DFT results

ClHOSr in P6₃mc, No. 186, (11-20)-oriented surface, 6.2 Å film by HSE06 → electron affinity χ 1.33 eV
CdPb₃S₄ in Imm2, No. 44, (100)-oriented surface, 6.1 Å film by HSE12+SOC → electron affinity χ 4.21 eV
CaGeSr in P4/nmm, No. 129, (100)-oriented surface, 17.1 Å film by PBEsol → electron affinity χ 2.71 eV
BiAsSe3 in R3m, sheet, 2 layers by rVV10 → electron affinity χ 5.31 eV